Calculated properties

Within DFT (PBEsol), Ti4Zn (I4/mmm) (remark: doubtful: it relaxed to a cell whose proportions differ from the given one's by over 8%) is found to have a volume of 16 Å³ per atom.

Ga$_2$Al$_2$PBi$_3$ (Amm2) was studied in DFT (PBEsol), where its density of states within about 0.2 eV of the Fermi level equals 0.115 states/eV per atom, its shear modulus (Hill average) equals 22.33 GPa, its Young's modulus (Hill average) equals 57.97 GPa, its Poisson's ratio (Hill average) equals 0.298, its longitudinal speed of sound in a polycrystal equals 3.545 km/s and its transverse speed of sound in a polycrystal equals 1.902 km/s.

Within rSCAN, Be$_2$Mg$_2$Se$_3$Te (R3m) is found to have a formation energy of -0.9 eV per atom.

Cd3SSeTe (Imm2) was studied in PET-OMat-S (machine-learned potential), where its volume equals 31 Å³ per atom.

WCuAl$_4$ (P4/mmm) was studied in DFT (r2SCAN), where its resistivity from phonons at 300 K (in the basal plane) equals 22.95 μΩ cm, its resistivity from phonons at 300 K (along c) equals 20.60 μΩ cm, its electron-phonon coupling constant λ equals 0.364 and its electrons' mean free path at 300 K equals 7.745 nm.

CoNi$_3$Pd$_2$ (P2/m) was studied in DFT (r2SCAN), where its density of states within about 0.2 eV of the Fermi level equals 0.901 states/eV per atom, its spin polarisation near the Fermi level equals -68.57 % and its largest spin moment on one atom equals 2.054 μB.

Within DFT-LDA, SnSi$_3$ (P$\bar{6}$m2) is found to have a volume of 23 Å³ per atom.

Within TPSS, PdAuIn$_2$ (P$\bar{3}$m1) ((0001) in-plane biaxial strain of +3%, no out-of-plane cell relaxation) is found to have a density of states within about 0.2 eV of the Fermi level of 0.427 states/eV per atom and a mean Fermi velocity of 9.247 10⁵ m/s.

Within DFT (r2SCAN), LaGaSe$_2$ (P2$_1$/m) is found to have a static dielectric constant of 30.

Within r²SCAN+SOC, Cd$_4$HgSTe$_4$ (R3m) (remark: doubtful: it includes the strain energy of another functional's geometry) is found to have a formation energy of -0.5 eV per atom.

Within DFT (PBEsol), Na$_2$CsNbO$_4$ (I$\bar{4}$2m) ((001) in-plane biaxial strain of -3%, no out-of-plane cell relaxation) is found to have a static dielectric constant of 6.

YFe$_2$Ga$_2$C (P4/mmm) was studied in DFT (r2SCAN), where its lattice constant a equals 3.828 Å, its lattice constant c equals 5.500 Å, its density equals 7.252 g/cm³, its mean distance to the nearest neighbour equals 2.225 Å, its shortest distance from C to its first shell of neighbours equals 1.914 Å and its longest distance from C to its first shell of neighbours equals 1.914 Å.